First-principles data

SiBr<sub>2</sub>* → SiBr* + Br* on the Si-terminated Mo<sub>5</sub>Si<sub>3</sub>(110) surface by harmonic transition-state theory on r2SCAN+rVV10//rev-vdW-DF2 (remark: the same calculation in rev-vdW-DF2 missed its lab check on barriers) → log10 of the rate constant of the forward reaction in s⁻¹ at 200 °C 5.8, log10 of the rate constant of the forward reaction in s⁻¹ at 300 °C 7.0, log10 of the rate constant of the forward reaction in s⁻¹ at 400 °C 7.9, log10 of the reverse rate constant in s⁻¹ at 300 °C, per site at unit coverages 2.6, log10 of the reaction probability per gas-surface collision at 300 °C 0.0
CHCHNH<sub>2</sub>* → CHCHNH* + H* on the Al-terminated NiAl(100) surface by harmonic transition-state theory on rev-vdW-DF2 (remark: this method missed its lab check on barriers) → log10 of the rate constant of the forward reaction in s⁻¹ at 200 °C 2.4, log10 of the rate constant of the forward reaction in s⁻¹ at 300 °C 4.4, log10 of the rate constant of the forward reaction in s⁻¹ at 400 °C 5.8, log10 of the reverse rate constant in s⁻¹ at 300 °C, per site at unit coverages -0.9
reaction Ni(tmeda)Cl2* → NiCl2* + tmeda* on Ni/Si-terminated NiSi(111) precovered with 2.6 H per nm², 1.54 nm² cell, tmeda: tetramethylethylenediamine by harmonic transition-state theory on optB88-vdW//rev-vdW-DF2 (remark: the same calculation in rev-vdW-DF2 missed its lab check on clean surfaces' barriers; an adsorbed state may be short-lived; the path may rise further; only an estimate, as no saddle converged; may be too fast, as any rise to the separated fragments isn't counted) → log10 of the rate constant of the forward reaction in s⁻¹ at 200 °C 9.4, log10 of the rate constant of the forward reaction in s⁻¹ at 300 °C 9.9, log10 of the rate constant of the forward reaction in s⁻¹ at 400 °C 10.3
loss of the cyclo-CCHCHCHCH ligand from Rh(cyclo-CCHCHCHCH)(C<sub>2</sub>H<sub>4</sub>)<sub>2</sub>* to the Rh(100) surface, leaving Rh(C<sub>2</sub>H<sub>4</sub>)<sub>2</sub>* by harmonic transition-state theory on r2SCAN+rVV10//rev-vdW-DF2 (remark: the same calculation in rev-vdW-DF2 missed its lab check on barriers; an adsorbate's ring lies on the surface, and has nearly left its metal; the saddle has no imaginary mode on a rigid slab) → log10 of the rate constant of the forward reaction in s⁻¹ at 200 °C 7.1, log10 of the rate constant of the forward reaction in s⁻¹ at 300 °C 8.1, log10 of the rate constant of the forward reaction in s⁻¹ at 400 °C 8.8
reaction Mo(CH2CHCH2)Cp(CO)2* → Mo(cyclo[CCHCHCHCH])(CH2CHCH2)(CO)2* + H* on Mo(321) precovered with 10.8 H per nm², surface cell area 1.67 nm² by harmonic transition-state theory on rev-vdW-DF2 (remark: this method missed its lab check on clean surfaces' barriers; an adsorbate's ring lies on the surface, and has nearly left its metal; the barrier may be too high, as the path starts above the reactants' lowest state; the barrier may be too low, as DFT didn't follow the whole path; may be too fast, as any rise to the separated fragments isn't counted) → log10 of the rate constant of the forward reaction in s⁻¹ at 200 °C 4.6, log10 of the rate constant of the forward reaction in s⁻¹ at 300 °C 6.3, log10 of the rate constant of the forward reaction in s⁻¹ at 400 °C 7.5
the reaction Ru(chd)(CO)* → Ru(chd)* + CO* on Ru(10-11), chd: 1,3-cyclohexadiene by harmonic transition-state theory on rev-vdW-DF2 (remark: this method missed its lab check on barriers; an adsorbate's ring lies on the surface, and has nearly left its metal; the barrier may be far too high, as the path may not begin at the reactant's lowest pose) → log10 of the rate constant of the forward reaction in s⁻¹ at 200 °C 7.0, log10 of the rate constant of the forward reaction in s⁻¹ at 300 °C 8.1, log10 of the rate constant of the forward reaction in s⁻¹ at 400 °C 8.9, log10 of the reverse rate constant in s⁻¹ at 300 °C, per site at unit coverages 9.3
the reaction IrCp(CO)2* → Ir(cyclo[CCHCHCHCH])(CO)2* + H* on Ir(111) precovered with 7.4 O per nm², 1.61 nm² cell by harmonic transition-state theory on rev-vdW-DF2 (remark: this method missed its lab check on clean surfaces' barriers; the barrier may be far too high, as the path may not begin at the reactant's lowest pose; may be too fast, as any rise to the separated fragments isn't counted) → log10 of the rate constant of the forward reaction in s⁻¹ at 200 °C -2.1, log10 of the rate constant of the forward reaction in s⁻¹ at 300 °C 0.5, log10 of the rate constant of the forward reaction in s⁻¹ at 400 °C 2.4, common logarithm of the reaction probability per surface collision from the gas phase at 300 °C, layer blocking not included 0.0
reaction Ti(C6H6)* → Ti* + C6H6* on Si/Ti-terminated C54-TiSi2(131) (axes a < b < c) by harmonic transition-state theory on optB88-vdW//rev-vdW-DF2 (remark: the same calculation in rev-vdW-DF2 missed its lab check on barriers; a much lower path may exist; only an estimate, as no saddle converged) → log10 of the rate constant of the forward reaction in s⁻¹ at 200 °C -3.6, log10 of the rate constant of the forward reaction in s⁻¹ at 300 °C -0.6, log10 of the rate constant of the forward reaction in s⁻¹ at 400 °C 1.5, log10 of the reverse rate constant in s⁻¹ at 300 °C, per site at unit coverages 8.4
the reaction Ti(N(CH3)2)2* → Ti(CH3NCH2)(N(CH3)2)* + H* on Si/Ti-terminated Ti5Si3(0001) by harmonic transition-state theory on rev-vdW-DF2 (remark: this method missed its lab check on barriers; the program warned about an electronic state) → log10 of the rate constant of the forward reaction in s⁻¹ at 200 °C 13.0, log10 of the rate constant of the forward reaction in s⁻¹ at 300 °C 13.1, log10 of the rate constant of the forward reaction in s⁻¹ at 400 °C 13.1, log10 of the reverse rate constant in s⁻¹ at 300 °C, per site at unit coverages -2.3
Al(CH<sub>3</sub>)<sub>2</sub>I* → Al(CH<sub>3</sub>)<sub>2</sub>* + I* step on the (001) face of Al/Cu-terminated η2-CuAl, indexed with b < c < a by harmonic transition-state theory on r2SCAN+rVV10//rev-vdW-DF2 (remark: the same calculation in rev-vdW-DF2 missed its lab check on barriers) → log10 of the rate constant of the forward reaction in s⁻¹ at 200 °C 8.5, log10 of the rate constant of the forward reaction in s⁻¹ at 300 °C 9.3, log10 of the rate constant of the forward reaction in s⁻¹ at 400 °C 9.8, log10 of the reverse rate constant in s⁻¹ at 300 °C, per site at unit coverages 9.8, log10 of the reaction probability per gas-surface collision at 300 °C 0.0
the reaction AlH3(N(CH3)3)* → AlH3* + N(CH3)3* on Al/Rh-terminated RhAl(110) precovered with 3.0 PF3 per nm², 1.01 nm² cell by harmonic transition-state theory on RPBE//rev-vdW-DF2 (remark: no saddle, and the path may rise further; may be too fast, as any rise to the separated fragments isn't counted) → log10 of the rate constant of the forward reaction in s⁻¹ at 200 °C 7.7, log10 of the rate constant of the forward reaction in s⁻¹ at 300 °C 9.0, log10 of the rate constant of the forward reaction in s⁻¹ at 400 °C 9.8, common logarithm of the reaction probability per surface collision from the gas phase at 300 °C, layer blocking not included 0.0
reaction Ru(CH3C(O)CHC(CH2)O)(acac)* → Ru(acac)* + CH3C(O)CHC(CH2)O* on Al/Ru-terminated RuAl(110), acac: acetylacetonate by harmonic transition-state theory on r2SCAN+rVV10//rev-vdW-DF2 (remark: the same calculation in rev-vdW-DF2 missed its lab check on barriers; DFT didn't follow the whole path; the slab's lower magnetic state isn't used) → log10 of the rate constant of the forward reaction in s⁻¹ at 200 °C -0.8, log10 of the rate constant of the forward reaction in s⁻¹ at 300 °C 1.8, log10 of the rate constant of the forward reaction in s⁻¹ at 400 °C 3.7, log10 of the reverse rate constant in s⁻¹ at 300 °C, per site at unit coverages -1.5
reaction Zr(MeCp)* → Zr* + (MeCp)* on Al-terminated D023-ZrAl3(110) by harmonic transition-state theory on optB88-vdW//rev-vdW-DF2 (remark: the same calculation in rev-vdW-DF2 missed its lab check on barriers) → log10 of the rate constant of the forward reaction in s⁻¹ at 200 °C -11.7, log10 of the rate constant of the forward reaction in s⁻¹ at 300 °C -7.6, log10 of the rate constant of the forward reaction in s⁻¹ at 400 °C -4.6, log10 of the reverse rate constant in s⁻¹ at 300 °C, per site at unit coverages 8.9
reaction CH* → C* + H* on Si-terminated tetragonal WSi2(112) precovered with 12.1 O per nm², surface cell area 1.24 nm² by harmonic transition-state theory on optB88-vdW//rev-vdW-DF2 (remark: the same calculation in rev-vdW-DF2 missed its lab check on clean surfaces' barriers; the surface itself rearranges; the layer rearranges into a higher form than its reference, and a lower one may exist; may include a further rebuilding of the surface) → log10 of the rate constant of the forward reaction in s⁻¹ at 200 °C 4.3, log10 of the rate constant of the forward reaction in s⁻¹ at 300 °C 5.9, log10 of the rate constant of the forward reaction in s⁻¹ at 400 °C 7.0, log10 of the reverse rate constant in s⁻¹ at 300 °C, per site at unit coverages 10.9
reaction Al(hfac)(CH3)* → Al(CH3)* + hfac* on Al/Cu-terminated θ-CuAl2(101), hfac: hexafluoroacetylacetonate by harmonic transition-state theory on optB88-vdW//rev-vdW-DF2 (remark: the same calculation in rev-vdW-DF2 missed its lab check on barriers; the saddle has no imaginary mode on a rigid slab) → log10 of the rate constant of the forward reaction in s⁻¹ at 200 °C -1.1, log10 of the rate constant of the forward reaction in s⁻¹ at 300 °C 1.5, log10 of the rate constant of the forward reaction in s⁻¹ at 400 °C 3.3
SiH_ads → H_ads + Si_ads on the (111) surface of platinum by harmonic transition-state theory on optB88-vdW//rev-vdW-DF2 (remark: the same calculation in rev-vdW-DF2 missed its lab check on barriers) → log10 of the rate constant of the forward reaction in s⁻¹ at 200 °C 5.0, log10 of the rate constant of the forward reaction in s⁻¹ at 300 °C 6.5, log10 of the rate constant of the forward reaction in s⁻¹ at 400 °C 7.5, log10 of the reverse rate constant in s⁻¹ at 300 °C, per site at unit coverages 6.1
elementary step SiH<sub>3</sub>Cl* → SiH<sub>3</sub>* + Cl* on the Si termination of CoSi<sub>2</sub>(111) at 5.4 nm⁻² Co precoverage, surface cell area 1.12 nm² by harmonic transition-state theory on rev-vdW-DF2 (remark: this method missed its lab check on clean surfaces' barriers; an adsorbed state may be short-lived; it may split as it lands; the barrier may be too low, as DFT didn't follow the whole path) → log10 of the rate constant of the forward reaction in s⁻¹ at 200 °C 6.2, log10 of the rate constant of the forward reaction in s⁻¹ at 300 °C 7.3, log10 of the rate constant of the forward reaction in s⁻¹ at 400 °C 8.1
the reaction SiF2I* → SiF2* + I* on Si-terminated ZrSi2(021) (axes c < a < b) by harmonic transition-state theory on optB88-vdW//rev-vdW-DF2 (remark: the same calculation in rev-vdW-DF2 missed its lab check on barriers) → log10 of the rate constant of the forward reaction in s⁻¹ at 200 °C 9.8, log10 of the rate constant of the forward reaction in s⁻¹ at 300 °C 10.4, log10 of the rate constant of the forward reaction in s⁻¹ at 400 °C 10.7, log10 of the reverse rate constant in s⁻¹ at 300 °C, per site at unit coverages 3.5
SiH<sub>3</sub>CH<sub>3</sub>(ads) → CH<sub>3</sub>(ads) + SiH<sub>3</sub>(ads) on Si-terminated MoSi<sub>2</sub>(112) (tetragonal phase) precovered with 2.4×10¹⁴ (CH<sub>3</sub>)<sub>3</sub>CN per cm², surface cell area 1.65 nm² by harmonic transition-state theory on RPBE//rev-vdW-DF2 (remark: a structure isn't fully relaxed; the barrier may be too low, as DFT didn't follow the whole path; the reactant is unbound in this method, so this means little) → log10 of the rate constant of the forward reaction in s⁻¹ at 200 °C -9.9, log10 of the rate constant of the forward reaction in s⁻¹ at 300 °C -6.0, log10 of the rate constant of the forward reaction in s⁻¹ at 400 °C -3.2
the reaction Ni(acac)2* + H* → Ni(acac)* + Hacac* on Al-terminated Ni2Al3(10-11), Hacac: acetylacetone (enol), acac: acetylacetonate by harmonic transition-state theory on r2SCAN+rVV10//rev-vdW-DF2 (remark: the same calculation in rev-vdW-DF2 missed its lab check on barriers; a much lower path may exist; only an estimate, as no saddle converged) → log10(k<sub>f</sub>/s⁻¹) at 200 °C, per site at unit coverages -22.7, log10(k<sub>f</sub>/s⁻¹) at 300 °C, per site at unit coverages -16.4, log10(k<sub>f</sub>/s⁻¹) at 400 °C, per site at unit coverages -12.0, log10 of the reverse rate constant in s⁻¹ at 300 °C, per site at unit coverages -18.7
reaction Al(CH3)2Cl* → Al(CH3)Cl* + CH3* on Al-terminated γ-TiAl(110) precovered with 4.4 N(CH3)2 per nm², surface cell area 1.37 nm² by harmonic transition-state theory on rev-vdW-DF2 (remark: this method missed its lab check on clean surfaces' barriers; may be too fast, as any rise to the separated fragments isn't counted) → log10 of the rate constant of the forward reaction in s⁻¹ at 200 °C -2.2, log10 of the rate constant of the forward reaction in s⁻¹ at 300 °C -0.1, log10 of the rate constant of the forward reaction in s⁻¹ at 400 °C 1.3, common logarithm of the reaction probability per surface collision from the gas phase at 300 °C, layer blocking not included -13.0